We ran r²SCAN+rVV10 on Ba6AuP2I3 (space group C2/m) and found that its states at the Fermi level is 0.095 per eV per atom.

When SrZrIr₂Al (space group I4̄m2) is calculated with r2SCAN meta-GGA, the field gradient Vzz (Ir) is -18.7 ×10²¹ V/m², the field gradient's asymmetry (Ir) is 0.97, the quadrupole coupling size (Ir) is 369 MHz and the highest NQR line (Ir) is 212 MHz.

We ran r²SCAN+U on quadruple perovskite LaMn$_3$Cr$_4$O$_{12}$ (at 300 K) and found that its lattice thermal conductivity is 18 W/(m K), its lattice thermal conductivity in 100 nm grains is 7.7 W/(m K) and its lattice thermal diffusivity is 5.9 mm²/s.

When the W$_{Zr}$ defect in zirconium tungsten phosphate (space group Pbcn) is calculated with r²SCAN with HSE06 band edges, the transition level above valence band (+2/+1) is 2.78 eV, the transition level below conduction band (+2/+1) is 2.50 eV, the transition level above valence band (+1/0) is 3.68 eV, the transition level below conduction band (+1/0) is 1.59 eV, the transition level above valence band (0/-1) is 4.49 eV and the transition level below conduction band (0/-1) is 0.79 eV.

When La$_2$Pd$_4$AuP$_3$ (space group P$\bar{4}$m2) is calculated with r2SCAN meta-GGA, the quadrupole coupling size (Au) is 169 MHz and the highest NQR line (Au) is 84.4 MHz.

When NbAs(001) (I4$_1$md) grown on CaO(100) (Fm$\bar{3}$m) is calculated with r²SCAN+rVV10 (remark: this method failed a lab check: work of separation), the work of separation is 0.60 J/m².

We ran r2SCAN meta-GGA on amorphous Fe62Y25B13 (remark: a learned potential made the glass; the density missed its lab check) and found that its mean coordination by solid-angle shells is 11.530 and its mean bond length by solid-angle shells is 2.756 Å.

We ran r²SCAN+U+rVV10 on Fr2CoCl5 (space group I4mm) and found that its field gradient Vzz (Fr) is 17.4 ×10²¹ V/m², its field gradient's asymmetry (Fr) is 0.15, its field gradient Vzz (Co) is -6.78 ×10²¹ V/m², its field gradient's asymmetry (Co) is 0.21, its quadrupole coupling size (Co) is 68.9 MHz and its highest NQR line (Co) is 14.7 MHz.

When AgBiSnS3 (space group P21/m) is calculated with HSE06 + SOC, the undoped Seebeck coefficient (third, 600 K) is 58 μV/K.

When MnNi$_{14}$Pt (space group Amm2) is calculated with r²SCAN + SOC, the orbital moments (spins along c, Mn) is 0.018 μB, the orbital moments (spins along c, Pt) is 0.056 μB, the orbital moments (spins along a, Mn) is 0.018 μB and the orbital moments (spins along a, Pt) is 0.048 μB.

We ran r2SCAN meta-GGA on HfTiAu6 (space group Pmm2) and found that its Curie temperature is 32 K, its mean field temperature is 46 K, its Curie Weiss temperature is 46 K and its magnon bandwidth is 140 meV.

When KCu$_2$Cl$_4$ (space group Fddd) is calculated with r2SCAN meta-GGA, the spin wave stiffness is 197 meV Å² and the exchange stiffness is 0.48 pJ/m.

When HAsTeO$_5$ (space group P2$_1$/c) is calculated with r²SCAN+rVV10, the rms displacement at 298 K (H, a) is 0.172 Å, the rms displacement at 298 K (H, b) is 0.126 Å, the rms displacement at 298 K (H, c) is 0.167 Å, the rms displacement at 298 K (As, a) is 0.087 Å, the rms displacement at 298 K (As, b) is 0.086 Å and the rms displacement at 298 K (As, c) is 0.093 Å.

When the Ba$_{Sc}$ defect in BaSc$_2$Si$_3$O$_{10}$ (space group P2$_1$/m) (in the growth that favours it most) is calculated with r²SCAN with HSE06 band edges (remark: further charges may be stable), the formation energy with Fermi level in mid gap is 1.10 eV.

When CaNiN (space group P4/mmm) is calculated with r2SCAN meta-GGA, the electrons per atom (filled shells, Ni 3d) is 8.6, the band centre from the valence band top (filled shells, Ni 3d) is -2.23 eV, the electrons per atom (filled shells, N 2p) is 4.6 and the band centre from the valence band top (filled shells, N 2p) is -4.06 eV.

We ran r2SCAN meta-GGA on La$_5$Ni (space group Cmcm) and found that its mean Bader basin volume (La) is 34.3 Å³ and its mean Bader basin volume (Ni) is 25.0 Å³.

When BaTiO$_3$(210) (P4mm) on an AgGaTe$_2$(110) (I$\bar{4}$2d) substrate is calculated with r²SCAN+rVV10 with HSE06 band edges, the valence offset (film less substrate) is -2.32 eV and the conduction offset (film less substrate) is -0.09 eV.

When the XPS Sn 3d5/2 signal of chalcopyrite cadmium tin arsenide is calculated with HSE06 hybrid DFT, the binding energy from the Fermi level is 482.87 eV.

When ZnMn(SeO$_4$)$_2$ (space group I$\bar{4}$m2) is calculated with r²SCAN + SOC, the magnetic anisotropy constant is 0.012 MJ/m³.

When holes in orthorhombic dicalcium stannide is calculated with HSE06 + SOC, the Seebeck coefficient at 300 K (doping 1e+21 per cm³) is 8 μV/K.

We ran r²SCAN + SOC on Pt$_2$Ge$_3$ (space group Pnma) (remark: The undoped crystal's own electrons and holes change the coefficient by 10 μV/K or more up to 10²¹ per cm³ at 300 K, up to 10²¹ at 600 K and up to 10²¹ at 900 K, and the second set's often at heavier doping and lower temperature too. Those values, of which some even have their sign reversed, hang on the overlap, and on giving electrons and holes the same relaxation time) and found that its undoped Seebeck coefficient (a, 300 K) is 9 μV/K, its undoped Seebeck coefficient (a, 600 K) is 14 μV/K and its undoped Seebeck coefficient (a, 900 K) is 17 μV/K.

When Sb on Ge's site in Ag2GeTeS2 (space group Imm2) is calculated with DD-RSH-CAM, the transition level above valence band (+1/0) is 0.88 eV, the transition level below conduction band (+1/0) is 0.39 eV, the transition level above valence band (0/-1) is 1.06 eV and the transition level below conduction band (0/-1) is 0.21 eV.

When BaYAuTe$_2$Se (space group Cmcm) is calculated with r²SCAN+rVV10, the field gradient Vzz (Au) is -5.19 ×10²¹ V/m², the field gradient's asymmetry (Au) is 0.48, the quadrupole coupling size (Au) is 68.6 MHz and the highest NQR line (Au) is 35.6 MHz.

We ran r²SCAN+U on CsV(SO$_4$)$_2$ (space group P$\bar{3}$) (at 600 K) and found that its frequency below which heat is carried in 100 nm grains (50%) is 105 cm-1 and its frequency below which heat is carried in 100 nm grains (90%) is 1099 cm-1.